GGA-PBEsol predicts that La-doped, O-deficient tetragonal ZrO₂ (P42/nmc) with La on 12.5% of cation sites and compensating vacancies on 3.12% of O sites (clamped to the polar phase's (111) plane at 0% biaxial strain, in its own lowest orientation, one quasi-random Zr28La4O62 cell) (remark: not checked against measurements; the tetragonal cell is distorted, and is tetragonal only on average) has a theoretical band gap (counting any defect levels) of 3.8 eV.
r2SCAN+rVV10 predicts that an m-Hf₀.₅Zr₀.₅O₂ (111) slab in vacuum (P21/c, 5 cation layers) (Hf and Zr in alternate planes, with 3 HCl taken up on each face per 49 Å² cell) (remark: not checked against measurements; sensitive to the arrangement of H) has a spacing between cation layers 1 and 2 (counted from the face with the higher vacuum level) of 2.839 Å, a spacing between cation layers 2 and 3 (counted from the face with the higher vacuum level) of 2.833 Å, a spacing between cation layers 3 and 4 (counted from the face with the higher vacuum level) of 2.821 Å and a spacing between cation layers 4 and 5 (counted from the face with the higher vacuum level) of 2.823 Å.
r2SCAN+rVV10 gives a surface F atom (bonded to H and Al; donating an H bond to Cl; level with the adsorbate-free surface's top heavy atom) beside reacted HCl (split into Cl (on Al) and H (on F)) on AlN(0001) surface with three F atoms per four surface Al atoms (coverage 1.00 per nm²) (remark: the slab has an unscreened polarization field; other products may be lower) a bond length F-H of 1.08 Å, a bond length F-Al of 1.80 Å and a hydrogen-bond length from H to its acceptor (donated to Cl) of 1.67 Å.
r²SCAN gives Ga on Cu's site in Cu (space group Fm-3m) a relaxation volume (216-site supercell) of 2.9 Å³, a distance from the defect atom to the nearest Cu atom of 2.55 Å and a Bader charge of the Ga defect atom of 0.27 e.
rev-vdW-DF2 on r2SCAN+rVV10 geometries predicts that one Ar atom in PSG with a 1:8 P:Si atomic ratio (modeled as Si₃₂P₄O₇₄) (remark: not checked against measurements; the glass is a bond-switching model) has a solution energy at the lowest site (from the free gas, negative if bound, median over 5 cells) of -0.21 eV.
PBE0-D3(BJ) on r2SCAN+rVV10 geometries predicts that the reaction Si-O + H2O → Si-OH + H-O of one molecule with one Si-O bond in Si₂₇C₁₈O₄₅H₅₄ model of porous organosilicate glass (SiCOH) with two methyls for every three silicon atoms (mean over 3 typical bonds) (remark: the same calculation in r2SCAN+rVV10 missed its lab check on reaction energies; the glass is a bond-switching model) has a reaction energy (from the free gas and the empty glass, negative if favourable) of 0.07 eV.
PBE0-D3(BJ) gives gaseous SiF4(py) (py: pyridine) a Si-F distance (centre to ligand) of 1.596 Å, a Si-N distance (centre to ligand) of 2.096 Å, an intrinsic atomic orbital charge on the central Si of 2.03 e and a Bader charge on the central Si of 3.33 e.
harmonic transition-state theory on optB88-vdW//rev-vdW-DF2 gives Mo(CO)(NO)(a) → Mo(CO)(a) + NO(a) on the molybdenum (111) surface (remark: the same calculation in rev-vdW-DF2 missed its lab check on barriers; only an estimate, as no saddle converged) a log10 of the forward rate constant in s⁻¹ (200 °C) of 7.4, a log10 of the forward rate constant in s⁻¹ (300 °C) of 8.4, a log10 of the forward rate constant in s⁻¹ (400 °C) of 9.1 and a log10 of the backward rate constant in s⁻¹ (300 °C, per site at unit coverages) of 10.3.
r²SCAN predicts that an O atom (bonded to 2 In and 1 Zn; 3.59 Å from the defect) at an O vacancy holding one H (charge -1; as H on metal; the missing O was bonded to 1 In, 2 Ga and 1 Zn; nearest metals Ga at 1.8 Å, Ga at 2.1 Å, In at 2.3 Å, Zn at 2.4 Å and In at 3.7 Å) in amorphous-phase InGaZnO₄ (remark: such values missed their lab check; a learned potential made the glass; metals trap two of the electrons, and in HSE06 such forms are almost never as stable as charge +1) has a quadrupole coupling C_Q of ¹⁷O of 4.86 MHz and a field-gradient asymmetry η of 0.57.
r2SCAN+rVV10 predicts that the reaction Hf(OCH3)* + 3 Cl* → Hf vacancy + HfCl3(OCH3)(g) at a top Hf atom (originally bonded to 4 O and 3 Cl) on m-HfO₂(1̄11) chlorinated to 9.2 Cl per nm² (1.31 nm² cell) (remark: not checked against measurements; includes the strain of a crowded layer; may include a rearrangement of the surface) has a desorption energy of the etch product of 2.14 eV.
PBE0-D3(BJ)/SMD//B3LYP-D4 predicts that the aqueous-phase attack of the OH⁻ ion that cleaves the Si–N bond of Si(OH)₃-NHSi(OH)₃ (a cluster representing silicon nitride) (3 further explicit waters, etchant at 1 mol/L, associative path) (remark: this method missed its lab check) has a Gibbs energy of the product complex relative to the separated reactants (25 °C) of -63.4 kJ/mol.
HSE predicts that the V_O+H complex in a-GaZnO with Ga:Zn = 1:2 (mean over 3 sites with 4 Zn around the site) (remark: a learned potential made the glass; not checked against measurements) has a lowest single-hop barrier (charge +1, from H on metal to a hydroxyl) of 1.44 eV and a lowest single-hop barrier (charge +1, H moves among the metals) of 2.34 eV.
ωB97X-D3(BJ) predicts that the transition state for the gas-phase abstraction reaction CrO₂Cl₂ + H → CrO₂Cl + HCl (doublet path) has a magnitude of the imaginary frequency of 1500 cm-1, a total Hirshfeld charge on the first reactant's atoms of -0.03 e and a net spin population on the first reactant's atoms of 0.29.
RPBE//rev-vdW-DF2 predicts that CH₃CHNC(CH₃)NC(CH₂)CH₃(ads) → CH₃C(CH₂)NC(CH₃)NCCH₃(ads) + H(ads) on Ni-terminated δ-Ni₂Si(100) (axes b < a < c) has an activation barrier from the adsorbed reactant of 0.96 eV and an energy of the transition state relative to the gas-phase reactant of -0.02 eV.
r2SCAN on r2SCAN+rVV10 geometries predicts that a C atom (in C6H19N3Sb; bonded to 3 H and N; C-N 1.45 Å; one of 4 alike) of reacted Sb(NMe2)3 (turned into C6H19N3Sb (with H from the slab, on O)) on hydroxylated α-cristobalite SiO₂(101) (single silanols, 4.9 OH/nm²) (coverage 0.61 per nm²) (remark: other products may be lower; less sure, as electrons probably drifted into a level that the hole pulls down) has a Bader charge of C (with the core hole, counting its charge) of -0.72 e and an adsorbate's gain of Bader electrons with the core hole (which overstates the charge transfer) of 0.09.
PBEsol ΔSCF on r2SCAN+rVV10 geometries gives an F atom (bonded to B; one of 2 alike) of intact adsorbed BF3 on (0001) face of ruthenium with 25% of its hcp hollows filled by oxygen in a 2×2 superstructure (coverage 0.99 per nm²) (remark: its lab check passed, but had no case like this) a core-level F 1s binding energy (from the Fermi level, calibrated to one measured line) of 685.23 eV.